{"formula": "LiZrTa", "sg": "P63/mmc", "case": "(10-10) surface, 4.1 Å film", "xc": "PBE", "surface energy [J/m2]": 1.29}
{"formula": "tetragonal ordered Ba0.5Sr0.5Cl2(101) surface", "sg": "P4/mmm", "case": "film thickness 8.2 Å", "xc": "r2SCAN", "remark": "doubtful: it includes the strain energy of another functional's geometry", "surface energy [J/m2]": 0.19}
{"formula": "trigonal V2C(10-10) surface", "sg": "P-3m1", "case": "film thickness 9.9 Å", "xc": "PET-OMat-S (machine-learned potential)", "surface energy [J/m2]": 3.16}
{"formula": "monoclinic CoNiGeSi(001) surface", "sg": "P21/m", "case": "film thickness 11.7 Å", "xc": "r2SCAN", "surface energy [J/m2]": 1.79}
{"formula": "C40 TaGe2(0001) surface", "case": "film thickness 11.4 Å", "xc": "CHGNet 0.3.0 (machine-learned potential)", "surface energy [J/m2]": 0.75}
{"formula": "Pd", "sg": "Fm-3m", "case": "(110) surface, 5.5 Å film", "xc": "SevenNet-l3i5 (machine-learned potential)", "surface energy [J/m2]": 1.31, "measured": "Pd (fcc, Fm-3m): mean surface energy = 2.1 J/m²"}
{"formula": "hexagonal ZrN(10-10) surface", "sg": "P63/mmc", "case": "film thickness 5.5 Å", "xc": "PET-OMAD-S (machine-learned potential)", "surface energy [J/m2]": 1.71}
{"formula": "Ga3In2Sb5", "sg": "R3m", "case": "(11-20) surface, 8.9 Å film", "xc": "PBEsol", "surface energy [J/m2]": 0.46}
{"formula": "Mg3Zn2O5", "sg": "C2/m", "case": "(100) surface, 17.3 Å film", "xc": "TPSS", "remark": "doubtful: it includes the strain energy of another functional's geometry", "surface energy [J/m2]": 2.72}
{"formula": "monoclinic Sc2AlN3(100) surface", "sg": "C2/m", "case": "film thickness 13.8 Å", "xc": "r2SCAN", "remark": "doubtful: it includes the strain energy of another functional's geometry", "surface energy [J/m2]": 3.14}
{"formula": "rutile GeO2(001) surface", "case": "film thickness 5.8 Å", "xc": "PBE", "surface energy [J/m2]": 0.93}
{"formula": "orthorhombic LaNiC2(010) surface", "sg": "Amm2", "case": "film thickness 6.9 Å", "xc": "MACE-MPA-0 (machine-learned potential)", "surface energy [J/m2]": 1.49}
{"formula": "orthorhombic AlSb(100) surface", "sg": "Cmcm", "case": "film thickness 10.9 Å", "xc": "r2SCAN", "surface energy [J/m2]": 0.45}
{"formula": "LiNbO3-type LiTaO3(11-20) surface", "case": "film thickness 7.7 Å", "xc": "SevenNet-0 (machine-learned potential)", "surface energy [J/m2]": 1.19}
{"formula": "hexagonal ordered Ta0.5Nb0.5N(11-20) surface", "sg": "P-6m2", "case": "film thickness 8.9 Å", "xc": "PET-OMat-S (machine-learned potential)", "surface energy [J/m2]": 2.67}
{"formula": "alpha-cristobalite SiO2", "sg": "P41212", "case": "(100) surface, 10.1 Å film", "xc": "LDA", "remark": "doubtful: it includes the strain energy of another functional's geometry", "surface energy [J/m2]": 2.20, "measured": "SiO2 (phase not stated): mean surface energy = 0.2577 J/m² (powder, filler surface in air, sum of dispersion and polar components, gravimetric wetting measurement)"}